Compound  Space group  System  Method  Remark  Theoretical strength in shear τ_th (first local maximum of the Cauchy stress) [GPa]  Normalized ideal shear strength τ_max/G
BeSe  #216  in shear on (111) along [1-10], other stresses relaxed  r2SCAN  this method missed its lab check  10.5  0.223